ZnVO3 (space group P-1) was studied in r2SCAN+U, where its ⟨μ_spin(V)⟩ including induced moments equals 1 μ_B.
RhB (space group P6₃/mmc) was studied in r2SCAN, where its elastic tensor component C11 equals 456 GPa, its elastic tensor component C12 equals 219 GPa, its elastic tensor component C13 equals 251 GPa, its elastic tensor component C33 equals 327 GPa and its elastic tensor component C44 equals 162 GPa.